First-principles data

Q: What does DFT-r2SCAN give for La2Bi2Ti3O12 (Imm2)?
A: The mean atomic volume is 12.8 A^3/atom.

Q: What does r²SCAN+U give for Rb2Fe(SO4)F2 (P21, No. 4)?
A: The mean atomic volume is 17.5 A^3/atom.

Q: What does r²SCAN+rVV10 give for Lu2O2Te (P-3m1, No. 164)?
A: The mean atomic volume is 17.6 A^3/atom.

Q: What does DFT-r2SCAN give for Cu2VO4 (I41/amd, No. 141) (spin-restricted)?
A: The mean atomic volume is 11.2 A^3/atom.